Simulation summary

formula & system & method & remark & initial-state Bader charge of Ru (no core hole) [e] & Bader charge of Ru with the core hole (hole charge included) [e] & initial-state Ru 3d5/2 CLS range over like atoms (max − min) [eV] \\
\hline
Ru(0001)-(2×2) with 0.25 ML of O in hcp sites & surface Ru atom (bonded to O and 9 Ru, and to N of the adsorbate; 1.0 Å below the adsorbate-free surface's top heavy atom; one of 2 alike) beside the adsorbed product of the step Hf(NMe2)4 → Hf(NMe2)3* + NMe2*, coverage 0.99 per nm² & r2SCAN on r2SCAN+rVV10 geometries & the product may have lower forms & 0.34 & 0.04 & 0.08 \\